Calculated properties

1. Al in Fm-3m, I trapped at a vacancy, I next to 12 Al: PBEsol on rescaled r2SCAN geometries (remark: not checked against measurements; the small cell strains the interstitial, raising its energy) binding energy of interstitial iodine to the vacancy excluding ZPE (positive for attraction) 3.60 eV, zero-point-corrected vacancy binding energy E<sub>bind</sub> of interstitial I (ZPE from r2SCAN, positive when binding is favorable) 3.60 eV